Calculated properties

rev-vdW-DF2//r2SCAN+rVV10 run on (111) surface of silicon with one H atop every top-layer Si atom, etch step (*Si)GeH3 + HF(g) → *SiH + GeH3F(g) (HF breaking the last Ge-Si back bond), A = 1.15 nm² per surface cell (remark: r2SCAN+rVV10 missed its lab check on barriers) finished: activation barrier (from the adsorbed state) = 1.78 eV, transition-state energy (relative to the separated reactants) = 1.63 eV, reverse barrier (from the adsorbed products) = 1.75 eV